First-principles data

[PBEsol on HSE06 geometries] α-Al2O3 (space group R-3c), Mn on Al's site, charge -1, spin 5/2, about C3 symmetry: sum of Al atomic spin populations = 0.04 electrons, sum of Mn atomic spin populations = 4.44 electrons, sum of O atomic spin populations = 0.52 electrons
[r2SCAN + Kubo-Greenwood on PBEsol geometries] Al3Ti (titanium trialuminide) (space group I4/mmm, No. 139), site-exchange disorder, D022 ordering, S = 0.00 on a scale where 1 is full order and 0 complete disorder, spin-polarized from parallel moments, frozen ions, averaged over all directions, 1/ρ = 1/ρ↑ + 1/ρ↓ (remark: not checked against measurements; spin mixing could raise it; a cell changed shape, which a film might not allow; this functional tends to overestimate metals' moments; relaxed without spin): ρ_res = 116 μΩ·cm
[rev-vdW-DF2] β-Si3N4(0001) with surface densities of 6.0 nm⁻² for NH2 and 6.0 nm⁻² for NH, band of the antisymmetric N-H stretch of weakly hydrogen-bonded NH2 bonded to Si (the higher in wavenumber of 2 such; one mode per cell) at the reacting site after the step N-H* + HfI4 → N-HfI3* + HI, 1.5 nm² surface cell (remark: not checked against measurements; the product may have lower forms): IR intensity per cell with the field normal to the surface = 5.5 km/mol
[ωB97M-V/C-PCM//B3LYP-D4] SiF3-SiH3 + H2O2 + F⁻ in water, oxidation at the Si-Si bond (cluster model of silicon), 1 mol dm⁻³ preassociated etchant, 3 further water molecules treated explicitly, oxidation in more than one elementary step (remark: this method missed its lab check; no saddle was found, so a constrained structure stands in for it): activation free energy from the separated reactants to the first transition state (Si–F bond formation) at 25 °C = 34.4 kJ mol⁻¹
[r2SCAN ΔSCF on r2SCAN+rVV10 geometries] hydroxylated monoclinic ZrO2(001), with 7.5 bridging OH per nm², surface Zr atom (bonded to 6 O, and to N of the adsorbate; 1.0 Å below the adsorbate-free surface's top heavy atom) beside the adsorbed product of the step O-H* + Hf(NMe2)4 → O-Hf(NMe2)3* + HNMe2, coverage 0.93 per nm² (remark: its lab check passed, but had no case like this; the product may have lower forms; less sure for a transition metal in a compound): ΔBE(Zr 3d5/2) vs. the substrate peak = -0.15 eV, Zr 3d5/2 BE shift from the substrate line (initial-state part only) = -0.16 eV, screening component of the substrate-referenced zirconium 3d5/2 binding-energy shift = 0.01 eV
[PBEsol on rescaled r2SCAN geometries] MoSi2 (molybdenum disilicide) (space group I4/mmm, No. 139), freestanding 1.17-nm-thick (001)-oriented thin film, atomic layers: 9, termination: Si on Mo (both surfaces), as-cut outer layer spacing: 1.29 Å, adsorbate: N (ordered, top surface), coverage: 9.7 atoms/nm², temperature: 300 K, current direction: [110] (remark: not checked against measurements): G_ball/W = 6.54 G₀/nm, G_ballistic/A = 0.433 ×10¹⁵ S/m², ballistic conductance per unit area normalised by its bulk value = 3.56, ratio of electrical conductivity to that of the bulk for a common constant relaxation time = 2.44, G_bal/G_bal,clean along the same crystal direction = 1.67
[HSE06] Ge vacancy near the interface of coherently strained Ge on Si(001), Δz = 3.6 Å into Ge from interface 1, site with coordination 4 (all Ge) (remark: one site in one model; this method missed its lab check): thermodynamic charge-state transition energy (-1/-2) from the top of the silicon valence band = 1.23 eV, depth of the (-1/-2) transition level below the Si conduction band edge = -0.11 eV
[B2GP-PLYP-D3(BJ)//ωB97X-D3(BJ)] gas-phase ion-pair formation e⁻ + As(NEt2)2(OH) → As(NEt2)2⁺ + OH⁻ + e⁻ (remark: not checked against measurements): thermochemical onset at 0 K = 7.38 eV
[transition-state theory on HSE06-D3(BJ)//r2SCAN+rVV10 with a ωB97M-V cluster correction] Si(100)-(2×1), with one H on each dimer atom, reaction Si-H* + TaCl5 → Si-Cl* + TaHCl4 (ligand's swap with surface hydrogen), 1.18 nm² cell (remark: not checked against measurements): log10 k for the surface reaction of the adsorbed reactant (k in s⁻¹, 300 °C) = 3.0, log10 k for the surface reaction of the adsorbed reactant (k in s⁻¹, 400 °C) = 4.4
[r2SCAN ΔSCF] TaN(001)/a-HfO2/TaN(001) stack with 4.8 extra O atoms per nm², O atom (bonded to 1 Ta at 2.10 Å and 3 Hf at 2.12 to 2.34 Å; 2.6 Å from the defect's centre; 2.0 Å into the amorphous HfO2 from the electrode's outer plane) at an O vacancy (2.0 Å into the amorphous HfO2 from the electrode's outer plane) in a stack (remark: atoms' shifts narrowly missed their lab check; one small model of the interface; the stack has a lower, rebuilt form; includes a wider rearrangement of the stack; atoms move off their sites; the shift's zero is unsure by a few tenths of an eV): O 1s CLS vs. the mean BE 3–5.5 Å from the metal in defect-free a-HfO2 = 0.05 eV
[HISS] near-interfacial O_i defect in an a-La2O3/a-SiO2 stack, 5.3 Å deep in the a-La2O3 layer measured from interface 1, with bonds to 3 La and 1 O when charged +2, and to 4 La when charged -2 (remark: one site in one model; includes a wider rearrangement of the stack; the defect moves or rebonds away from this site; the same calculation in HSE06 missed its lab check): effective electron correlation energy, U_eff, of the defect in charge state -1 = -1.14 eV
[r2SCAN+rVV10] H-terminated Ge(111) (one H per surface Ge atom), etch step (*Ge)2Ge(OH)2 + HF(g) → (*Ge)GeF(OH)2 + *GeH (HF breaking the Ge-Ge back bond; once the site has reacted with 1 H2O), cell area 1.25 nm²: Δμ⊥ per cell (initial surface → TS, outward positive) = -0.05 e Å, Hirshfeld charge at the saddle point on the F atom taking part in the reaction = -0.14 e, Hirshfeld charge at the saddle point on the H atom taking part in the reaction = 0.04 e, dipole change Δμ per cell along the outward surface normal (adsorbed-product state minus starting surface) = 0.05 e Å
[PBEsol on HSE06 geometries] α-quartz silica (space group P3221, No. 154), Zr–S defect pair (Zr_Si–S_O), charge +1, spin 1/2, about C1 symmetry, nucleus: Zr with 5 O at 1.90 to 2.57 Å and 1 S at 2.75 Å, part of the defect, 2.75 Å from the atom with the most spin (remark: the isotropic part is numerically unsure by about 3 MHz; the isotropic part lacks core polarization): ⁹¹Zr isotropic hyperfine coupling constant = 12.5 MHz
[DLPNO-CCSD(T)/CBS//B3LYP-D4 plus ωB97M-V/SMD solvation] solution-phase Si-Si bond oxidation of SiH(SiH3)2-SiH3 (Si cluster model, oxidizer: H2O2, solvent: water), 2 extra explicit H2O, [etchant] = 1 M, multistep oxidation pathway (remark: this method missed its lab check; the change with temperature is unreliable): log10 of the Eyring rate constant per bond (s⁻¹) at 80 °C and 1 M etchant = -8.6
[r2SCAN with half a core hole] amorphous oxide of Ga and Zn in the atomic ratio 5:1, O atom (neighbours Ga at 1.82 Å (which has 4 O), Ga at 1.84 Å (4 O), Zn at 1.99 Å (4 O)), defect-free, melt-quenched sample 5, broadened by 1 eV, energy scale aligned to the experimental peak of ZnO (remark: such values missed their lab check; a learned potential made the glass): energy of the 5th of 5 peaks in the oxygen K-edge X-ray absorption spectrum = 547.1 eV
[r2SCAN + T-matrix and Boltzmann transport] wurtzite gallium nitride (space group P63mc, No. 186), interstitial Si atom (Si_i), defect charge +2, concentration 1e20 cm⁻³, carrier-phonon scattering not included (remark: this method missed its lab check on dopants that give free carriers; the defect's scattering is probably a little low; its structure depends on the supercell's size): average inverse phonon lifetime due to defects at 1 THz = 0.12 ns⁻¹, average inverse phonon lifetime due to defects at 1.5 THz = 0.72 ns⁻¹, average inverse phonon lifetime due to defects at 2 THz = 2.9 ns⁻¹, average inverse phonon lifetime due to defects at 3 THz = 66 ns⁻¹, average inverse phonon lifetime due to defects at 4 THz = 100 ns⁻¹, average inverse phonon lifetime due to defects at 6 THz = 120 ns⁻¹